First-principles data

With one-shot HSE06 on r2SCAN+rVV10 orbitals and geometries, we obtain for an unsupported 8-cation-layer (101) slab cleaved from ferroelectric o-HfO$_{2}$ (Pca21) (P along c, 1 Cl⁻ added to the P+ surface and 1 H⁺ to the P− surface per 36 Å²) (remark: not checked against measurements; sensitive to the arrangement of H; the k-mesh can miss a band edge) an ionization potential E$_{vac}$ − E$_{VBM}$ at the positively polarized surface of 8.08 eV, a VBM depth below the vacuum level of the negative polar face of 6.70 eV, a χ (P⁺ surface) of 2.76 eV, an EA (negative polar face) of 1.38 eV and a calculated bandgap (counting any surface states) of 5.3 eV.
Calculations on a free-standing (101) film of 4 cation layers cut from polar orthorhombic (Pca21) ZrO2 (polar axis c, with 1 × (F⁻ added on the positive face and O replaced by F on the negative face) per 37 Å² cell) with r2SCAN+rVV10 (remark: not checked against measurements; the k-mesh can miss a band edge) yield an ionization potential E$_{vac}$ − E$_{VBM}$ at the positively polarized surface of 6.82 eV, a VBM depth below the vacuum level of the negative polar face of 7.51 eV, a χ (P⁺ surface) of 2.76 eV, an EA (negative polar face) of 3.45 eV and a calculated bandgap (counting any surface states) of 4.1 eV.